wurtzite aluminum nitride, C-Sc pair (C_{N}–Sc_{Al}), charge 0, spin 1/2, about C3v symmetry, nucleus: Sc with 3 N at 2.04 to 2.05 Å and 1 C at 2.12 Å, part of the defect, 2.12 Å from the atom with the most spin by HSE06 (remark: transition-metal guests' couplings missed their lab check) → principal ⁴⁵Sc hyperfine value (smallest in size) 266 MHz, principal ⁴⁵Sc hyperfine value (middle in size) 266 MHz, principal ⁴⁵Sc hyperfine value (largest in size) 363 MHz, core-polarization part of the isotropic ⁴⁵Sc hyperfine coupling -15.6 MHz